Calculated properties

| crystal | space group | method | result |
|---|---|---|---|
| tetragonal NbNi12Al3 | P4/mmm, no. 123 | r²SCAN | intraband plasma frequency 2.31 eV; Fermi-surface rms average of v_F 2.17 ×10⁵ m/s; bulk resistivity × electron mean free path 24.5 ×10⁻¹⁶ Ω m²; lowest Drude plasma frequency 1.61 eV; largest principal plasma frequency 2.59 eV; ρλ along the most favorable axis 19.4 ×10⁻¹⁶ Ω m² |
| rhombohedral TaRh3 | R-3m, no. 166 | r²SCAN | intraband plasma frequency 4.53 eV; Fermi-surface rms average of v_F 4.84 ×10⁵ m/s; bulk resistivity × electron mean free path 12.3 ×10⁻¹⁶ Ω m²; lowest Drude plasma frequency 3.53 eV; largest principal plasma frequency 4.95 eV; ρλ along the most favorable axis 10.7 ×10⁻¹⁶ Ω m² |
| ThOsSi3 | I4mm | r²SCAN | intraband plasma frequency 3.50 eV; Fermi-surface rms average of v_F 5.38 ×10⁵ m/s; bulk resistivity × electron mean free path 22.4 ×10⁻¹⁶ Ω m²; lowest Drude plasma frequency 3.25 eV; largest principal plasma frequency 3.95 eV; ρλ along the most favorable axis 17.5 ×10⁻¹⁶ Ω m² |
| SrMgAl2Ge2 | P-3m1 | r²SCAN | intraband plasma frequency 5.70 eV; Fermi-surface rms average of v_F 9.74 ×10⁵ m/s; bulk resistivity × electron mean free path 16.4 ×10⁻¹⁶ Ω m²; lowest Drude plasma frequency 2.49 eV; largest principal plasma frequency 6.76 eV; ρλ along the most favorable axis 12.2 ×10⁻¹⁶ Ω m² |
| monoclinic ScHf3S6 | C2/m, no. 12 | r²SCAN | intraband plasma frequency 4.02 eV; Fermi-surface rms average of v_F 5.12 ×10⁵ m/s; bulk resistivity × electron mean free path 16.6 ×10⁻¹⁶ Ω m²; lowest Drude plasma frequency 3.37 eV; largest principal plasma frequency 4.36 eV; ρλ along the most favorable axis 14.6 ×10⁻¹⁶ Ω m² |
| monoclinic Ca4Au5Ge2 | P2/m, no. 10 | r²SCAN | intraband plasma frequency 3.75 eV; Fermi-surface rms average of v_F 5.51 ×10⁵ m/s; bulk resistivity × electron mean free path 21.0 ×10⁻¹⁶ Ω m²; lowest Drude plasma frequency 3.43 eV; largest principal plasma frequency 4.00 eV; ρλ along the most favorable axis 19.4 ×10⁻¹⁶ Ω m² |
| orthorhombic Y5Rh6In | Immm, no. 71 | r²SCAN | intraband plasma frequency 3.62 eV; Fermi-surface rms average of v_F 4.92 ×10⁵ m/s; bulk resistivity × electron mean free path 20.0 ×10⁻¹⁶ Ω m²; lowest Drude plasma frequency 3.19 eV; largest principal plasma frequency 3.95 eV; ρλ along the most favorable axis 17.2 ×10⁻¹⁶ Ω m² |
| orthorhombic Ti3Rh2Si3 | Cmcm, no. 63 | r²SCAN | intraband plasma frequency 2.98 eV; Fermi-surface rms average of v_F 2.78 ×10⁵ m/s; bulk resistivity × electron mean free path 16.7 ×10⁻¹⁶ Ω m²; lowest Drude plasma frequency 2.88 eV; largest principal plasma frequency 3.05 eV; ρλ along the most favorable axis 15.7 ×10⁻¹⁶ Ω m² |
| ZrSb | P63/mmc | r²SCAN+rVV10 | intraband plasma frequency 3.30 eV; Fermi-surface rms average of v_F 3.98 ×10⁵ m/s; bulk resistivity × electron mean free path 18.8 ×10⁻¹⁶ Ω m²; lowest Drude plasma frequency 2.69 eV; largest principal plasma frequency 4.27 eV; ρλ along the most favorable axis 12.0 ×10⁻¹⁶ Ω m² |
| cubic ScPdAuZn | F-43m, no. 216 | r²SCAN | intraband plasma frequency 6.40 eV; Fermi-surface rms average of v_F 7.62 ×10⁵ m/s; bulk resistivity × electron mean free path 9.40 ×10⁻¹⁶ Ω m² |
| orthorhombic LaY3Au2 | Pmc21, no. 26 | r²SCAN | intraband plasma frequency 2.35 eV; Fermi-surface rms average of v_F 2.51 ×10⁵ m/s; bulk resistivity × electron mean free path 24.8 ×10⁻¹⁶ Ω m²; lowest Drude plasma frequency 1.71 eV; largest principal plasma frequency 2.91 eV; ρλ along the most favorable axis 16.6 ×10⁻¹⁶ Ω m² |
| monoclinic ZrPd5 | C2/m, no. 12 | r²SCAN | intraband plasma frequency 4.16 eV; Fermi-surface rms average of v_F 5.30 ×10⁵ m/s; bulk resistivity × electron mean free path 16.5 ×10⁻¹⁶ Ω m²; lowest Drude plasma frequency 3.46 eV; largest principal plasma frequency 4.98 eV; ρλ along the most favorable axis 12.3 ×10⁻¹⁶ Ω m² |